First-principles data

PBEsol predicts that Si in Ia-3 has a length of lattice vector a of 6.604 Å, a density ρ of 2.591 g/cc and a mean NN distance of 2.342 Å. Experiment gives it a = 6.62 Å (Si (III), bcc, metastable at atmospheric pressure, recovered after decompression) and a density of 2.559 g/cm³ (Si-III (gamma), cubic, metastable, after pressure release).
PBEsol+SOC gives Mn2AsCl in P4mm (remark: doubtful) a density of states within about 0.4 eV of the Fermi energy of 0.341 states/eV per atom.
PET-OMat-S (machine-learned potential) gives Ta5V2C6Si in R3m (+3% biaxial strain in the (0001) plane, other dimensions held) an energy relative to the unstrained structure of 36.11 meV/atom and a ⟨σ_∥⟩ (tension positive) of 15.70 GPa.
PBEsol predicts that AlMo2Ir in P4/mmm has an incompressibility of 245 GPa.
HSE06 gives rock-salt NaH a calculated smallest direct gap of 5.837 eV.
PBE predicts that ordered Hf0.5Zr0.5O2 in Pc ([001] axis strained uniaxially by -1.6%) has a calculated electronic band gap of 4.0 eV.
PBEsol predicts that YYbAl2O6 in P-3m1 (+3.6% shear strain between [1-100] and [0001]) has a mean NN distance of 1.923 Å, a shortest Y–neighbor distance in the first coordination shell of 2.221 Å and a largest Y–ligand distance in the first coordination shell of 2.254 Å.
LDA gives GeSc2Se2Te2 in I-4m2 a cell volume per atom of 25 Å³/atom.